We ran a mean-field microkinetic model on r²SCAN+rVV10//rev-vdW-DF2 (worse than guessing on published processes) on thermal ALD of Ni2Al3 on Al-terminated Ni2Al3(10-11) from Ni(PF3)4, then Al(CH3)3 (doses: 10 Pa for 2 s then 100 Pa for 10 s, with 5 s purges) (remark: this model missed its lab check; saturation is unsure, as dense layers rebuild the surface; no growth of Ni2Al3, with solid C favoured; that may be false, as this functional puts deposition too far uphill) and found that its net growth per cycle (GPC) of Al at 200 °C is 0.00 atoms/nm² and its net growth per cycle (GPC) of Ni at 200 °C is 0.00 atoms/nm².
We ran HSE on a pair made of a F-for-O substitution and a N-for-O substitution in ZrSiO4 (zirconium silicate) in #141 (charge +1, spin 1/2, about Cs symmetry, nucleus: Zr with 6 O at 2.07 to 2.25 Å, 1 N at 2.22 Å and 1 F at 2.61 Å, 2.22 Å from the atom with the most spin) (remark: the isotropic part lacks core polarization) and found that its axial hyperfine parameter b of ⁹¹Zr (defined by A∥ = a + 2b) is 1.07 MHz.
We ran HSE on O on N's site next to Y on Al's site in wurtzite AlN in P63mc (charge 0, spin 1/2, about C1 symmetry, nucleus: O with 3 Al at 1.83 to 2.01 Å and 1 Y at 2.22 Å, part of the defect, 2.01 Å from the atom with the most spin) (remark: this charge is never the stable one) and found that its N_p↑ − N_p↓ in the atom's PAW sphere is 0.034 electrons.
When an O atom (neighbours Ga at 1.88 Å (which has 5 O), Ga at 1.88 Å (5 O), Ga at 1.93 Å (5 O); 3.79 Å from the defect) at interstitial H (charge -1; as H on metal; nearest metals Ga at 1.6 Å, Ga at 2.1 Å, Ga at 2.5 Å, Ga at 3.0 Å and Ga at 3.7 Å) in amorphous Ga-Zn oxide (Ga:Zn = 5:1) is calculated with HSE06 ΔSCF on r²SCAN geometries (remark: not checked against measurements; a learned potential made the glass; usually not the lowest form at this charge; includes a lasting rearrangement of the glass; without the cell's charged background, about 0.2 eV higher per unit of positive charge), the O 1s XPS binding energy shift vs. the mean over O atoms in the defect-free film is -0.94 eV.
We ran r²SCAN molecular dynamics on one impact of a neutral 50 eV Ar atom on free sheet of graphene (incident at 55° from the normal, on a line that passes 1.92 Å from C at the top and 1.27 Å from C at the top, slab at 0 K, depths below the host's highest atom, negative above it) (remark: one trajectory, not a mean) and found that its distance from the projectile to the nearest atom at 26.5 fs is 1.75 Å, its distance from the projectile to the nearest atom at 27.4 fs is 1.69 Å, its distance from the projectile to the nearest atom at 36.5 fs is 1.85 Å, its distance from the projectile to the nearest atom at 54.1 fs is 2.16 Å, its distance from the projectile to the nearest atom at 72.1 fs is 3.08 Å and its distance from the projectile to the nearest atom at 84.1 fs is 3.68 Å.
When antisite disorder in LaSi2 in I41/amd (long-range order parameter 0.74, where 1 is ordered and 0 random) is calculated with GGA-PBEsol (remark: from only two cells; the lattice partly rebuilt itself on relaxing; a cell changed shape, which a film might not allow; not fully relaxed), the typical nearest-neighbor distance d(La–La) is 3.86 Å, the typical separation of La from its nearest Si neighbour is 3.04 Å and the typical nearest-neighbor distance d(Si–Si) is 2.38 Å.
When aqueous-phase Si–N bond cleavage by H2O in the silicon nitride model cluster Si(NH2)3-NH2 (1 further explicit water, in pure water, associative path) is calculated with DLPNO-CCSD(T)/CBS//B3LYP-D4 plus ωB97M-V/SMD solvation (remark: this method missed its lab check), the complexation free energy at 25 °C (reactant complex minus separated reactants) is 16.9 kJ/mol, the ΔG(separated reactants → TS1) for Si-O formation with 2 H transfers at 25 °C is 98.2 kJ/mol, the free energy ΔG of the reaction intermediate referenced to infinitely separated reactants (adduct, 25 °C) is 5.4 kJ/mol and the Gibbs free energy change from the separated reactants to the product complex at 25 °C is -36.0 kJ/mol.
We ran HSE06 on r²SCAN geometries on β-Ga2O3 (C2/m) with Y on 8.33% of the Ga sites (3.2×10²¹ cm⁻³) (periodic array of neutral dopants, site beside 6 O, at the undoped r2SCAN lattice, no spin-orbit coupling) (remark: not checked against measurements) and found that its conduction band velocity renormalization v/v_undoped at the nominal Fermi level for one electron per dopant (corrected for Brillouin-zone folding) is 0.99, its unfolded conduction band (CB) weight at the Fermi level for an electron density equal to the dopant density is 87 %, its fraction of conduction-band weight on yttrium at the level one electron per dopant would fill to is 2.3 % and its percentage contribution of the replaced atom to the undoped conduction band, at the level it would fill to if each dopant gave one electron is 4.1 %.
We ran r²SCAN on an added Zr atom in a-WSi2 (relaxed from the largest voids, mean over sites) (remark: a learned potential made the glass) and found that its net atomic charge of Zr from Bader analysis, saddle point of the easiest hop is 1.46 e, its volume enclosed by the zero-flux surfaces around Zr at the lowest-barrier hop's saddle point is 14.3 Å^3, its Zr magnetic moment at the saddle point of the easiest hop is 0 μ_B and its first-neighbor distance of Zr at the saddle of the hop with the lowest activation energy is 2.58 Å.
We ran harmonic transition-state theory on RPBE//rev-vdW-DF2 on the reaction cyclo[CCH(O)CH2CH2CHCHCH2CH2]* + O* → cyclo[CCH(O)CH2CH2CCHCH2CH2]* + OH* on Rh(100) and found that its common logarithm of the rate constant of the forward reaction in s⁻¹ per site, at 200 °C and unit coverages is 1.1, its common logarithm of the rate constant of the forward reaction in s⁻¹ per site, at 300 °C and unit coverages is 3.1, its common logarithm of the rate constant of the forward reaction in s⁻¹ per site, at 400 °C and unit coverages is 4.6 and its log10 of the reverse reaction rate per site in s⁻¹ at unit coverages and 300 °C is 0.6.
When coordination of the C2H3O2⁻ anion to [In(C2H3O2)2(H2O)4]⁺ in water to yield neutral [In(C2H3O2)3(H2O)3] and release one H2O (ligand, in any protonation state: acetate) is calculated with PBE0-D3(BJ)/SMD//B3LYP-D4 with no outer waters (remark: the same calculation in ωB97M-V/SMD missed its lab check; the method's mean absolute error on like measurements is 10.0 log units), the log stability constant (log₁₀ K) at 25 °C is 9.1.
When the reaction AlH2(iPr-amd)* → AlH(iPr-amd)* + H* on Al/Cu-terminated θ-CuAl2(101) (iPr-amd: N,N'-diisopropylacetamidinate) is calculated with RPBE//rev-vdW-DF2, the E_TS − E(gas-phase reactant) is 0.49 eV.